DFT results

[DFT-PBEsol] WNbO4 (space group Cmmm, no. 65): formation energy = -2.3 eV/atom
[DFT (LDA)] GeBi4Te7 (space group P-3m1, no. 164) (remark: doubtful: it includes the strain energy of another functional's geometry): formation energy = -0.2 eV/atom [lab value: formation enthalpy -0.165 eV/atom]
[MACE-MPA-0 (machine-learned potential)] ReMgSr2S6 (space group Fm-3m, no. 225), I4/mmm before relaxation: formation energy = -1.0 eV/atom
[PET-OMat-S (machine-learned potential)] ordered HgS0.875Se0.125 (space group P3m1, no. 156): formation energy = -0.1 eV/atom
[DFT-PBEsol] AlLaO3 (space group I4/mcm, no. 140): formation energy = -3.5 eV/atom [lab value: La2Al2O6 (R-3c): formation enthalpy -3588 kJ/mol (298 K)]
[DFT-PBEsol] Mg3Si2GeSb6 (space group P31m, no. 157): formation energy = 0.1 eV/atom
[DFT (LDA)] NiPt3MnFe3 (space group P2/m, no. 10) (remark: doubtful: it includes the strain energy of another functional's geometry): formation energy = -0.1 eV/atom
[PET-OMAD-S (machine-learned potential)] BaHfAg2Sb4 (space group P4mm): formation energy = -0.4 eV/atom